Compound  Symmetry  Case  Method  Result  experiment
RuO2  P42/mnm  +1.8% shear strain between [110] and [001]  DFT-PBEsol  direction-averaged Drude plasma frequency 3.620 eV; ρ0λ averaged over transport directions 11.91 10⁻¹⁶ Ω m²; E_strained − E_unstrained 1.195 meV atom⁻¹; shear stress component 2.077 GPa  unstrained RuO2 (P42/mnm): plasma energy 5.22 eV (Drude term of Drude-Lorentz fit, bulk)
InZn2  I4/mmm  -  DFT-PBEsol  direction-averaged Drude plasma frequency 11.02 eV; ab-plane unscreened plasma frequency 11.24 eV; ħω_p,c 10.57 eV; ρ0λ averaged over transport directions 6.618 10⁻¹⁶ Ω m²; ρ0λ within the basal plane 6.367 10⁻¹⁶ Ω m²; c-axis resistivity scaling figure of merit (ρ0λ) 7.184 10⁻¹⁶ Ω m²  -